Crystal; Space group; Case; Functional; Workfunction [eV]
In4AsSe3; I4/mmm; (112) surface; r²SCAN+rVV10; 4.15
Zr-Os compound Zr₅Os; C2/m; (310) slab; r²SCAN; 3.93